Computed values

Compound & Space group & System & Functional & Remark & Result \\
\hline
vapor-phase ligand metathesis of NbHF$_{4}$ with AlH$_{3}$ giving NbH$_{2}$F$_{3}$ and AlH$_{2}$F & - & - & CCSD(T)//ωB97X-D3(BJ) & not checked against measurements & ΔH$_{rxn}$ at 298 K -17.9 kJ/mol \\
monoclinic ZrO$_{2}$ & P2$_{1}$/c, no. 14 & Nb incorporated on the Zr sublattice next to Ga incorporated on the Zr sublattice ($\mathrm{Nb_{Zr}}$–$\mathrm{Ga_{Zr}}$), charge +1, spin 1/2, about C1 symmetry, nucleus: Ga with 6 O at 1.91 to 2.15 Å, part of the defect, 2.15 Å from the atom with the most spin & r2SCAN on HSE06 geometries & a lower, rearranged state exists; the isotropic part lacks core polarization; in a test radical the isotropic part was over 25% off the all-electron value & ⁶⁹Ga isotropic hyperfine coupling -45.5 MHz; Ga-69 dipolar hyperfine constant A$_{dip}$ (A∥ = A$_{iso}$ + 2A_dip) -0.98 MHz \\